Computed values

| Compound | Case | Theory | Remark | Activation energy from the adsorbed reactant [eV] |
|---|---|---|---|---|
| the reaction Al(CH3)2Cl* → Al(CH3)Cl* + CH3* on Al-terminated Al3Ta(110) precovered with 3.6 N(CH3)2 per nm² | 1.4 nm² cell | RPBE//rev-vdW-DF2 | the layer rearranges into a higher form than its reference, and a lower one may exist; the reactant is unbound in this method, so this means little | 0.51 |
| loss of one H atom from adsorbed CH2CHCHC to the Rh(100) surface, leaving CHCHCHC* and H* | - | rev-vdW-DF2 | this method missed its lab check | 0.36 |